First-principles data

## CDy5Ge3 [P6_3/mcm]
r2SCAN results
average net Bader charge per Dy atom: 1.53 e
average net Bader charge per Ge atom: -1.88 e
average net Bader charge per C atom: -2.03 e

## hydrogen bromide phase III [Cmc2_1]
r²SCAN+rVV10 results
average net Bader charge per H atom: 0.20 e
average net Bader charge per Br atom: -0.20 e

## Bi3InS8Tl4 [R-3m]
r²SCAN+rVV10 results
average net Bader charge per Tl atom: 0.61 e
average net Bader charge per Bi atom: 1.35 e
average net Bader charge per In atom: 1.42 e
average net Bader charge per S atom: -0.99 e

## BaCa6O17V4 [R-3m]
r2SCAN results
average net Bader charge per Ba atom: 1.70 e
average net Bader charge per Ca atom: 1.62 e
average net Bader charge per V atom: 2.23 e
average net Bader charge per O atom: -1.20 e

## Ag4BaIn6 [P-6m2]
r2SCAN results
average net Bader charge per Ba atom: 1.27 e
average net Bader charge per Ag atom: -0.49 e
average net Bader charge per In atom: 0.12 e

## AgAs4Ca2Ni3 [P-4m2]
r2SCAN results
average net Bader charge per Ca atom: 1.43 e
average net Bader charge per Ni atom: -0.10 e
average net Bader charge per Ag atom: -0.10 e
average net Bader charge per As atom: -0.62 e

## C12H14MnN4O14 [P-1]
r²SCAN+U+rVV10 results
average net Bader charge per Mn atom: 1.66 e
average net Bader charge per C atom: 0.52 e
average net Bader charge per O atom: -0.95 e
average net Bader charge per N atom: -0.16 e
average net Bader charge per H atom: 0.43 e

## Ba2Pt4CuGa3 [P-4m2]
r2SCAN results
average net Bader charge per Ba atom: 1.31 e
average net Bader charge per Pt atom: -1.06 e
average net Bader charge per Cu atom: 0.13 e
average net Bader charge per Ga atom: 0.51 e

## Bi3SbTe6 [P2_1/m]
r²SCAN+rVV10 results
average net Bader charge per Bi atom: 0.78 e
average net Bader charge per Sb atom: 0.59 e
average net Bader charge per Te atom: -0.49 e

## Ba5Sb9 [Fdd2]
r²SCAN+rVV10 results
average net Bader charge per Ba atom: 1.31 e
average net Bader charge per Sb atom: -0.73 e

## Hf3Pt12Au [P4/mmm]
r2SCAN results
average net Bader charge per Hf atom: 2.00 e
average net Bader charge per Pt atom: -0.50 e
average net Bader charge per Au atom: -0.01 e

## Ba5F2N4Ta [Amm2]
r2SCAN results
average net Bader charge per Ba atom: 1.36 e
average net Bader charge per Ta atom: 2.35 e
average net Bader charge per N atom: -1.77 e
average net Bader charge per F atom: -0.88 e